According to DFT (PBEsol), the band of the O-H stretch of OH bonded to Hf (the highest in wavenumber of 3 such; one mode per cell) at the reacting site before the step Hf-O-H* + AlMe3 → Hf-O-AlMe2* + CH4 (earlier: HfCl4 binds at O-H and loses Cl as HCl, then H2O replaces the grafted group's Cl with OH, releasing HCl (three times)) on hydroxylated (101) face of α-cristobalite SiO<sub>2</sub> with 4.9 OH nm⁻² present as single silanols (slab model with a cell area of 1.6 nm²) (remark: not checked against measurements) has an IR intensity per cell from the dynamic dipole normal to the surface of 110 km/mol.